Simulation summary

Crystal & Symmetry & Theory & Largest local moment [Bohr magnetons] & Magnetization [T] & Energy advantage of parallel spin alignment over the best alternative arrangement [meV per magnetic atom] \\
\hline
monoclinic Cu$_{4}$Mn$_{3}$O$_{8}$ & C2/m & DFT (PBE) & 2.43 & 0.00 & -4 \\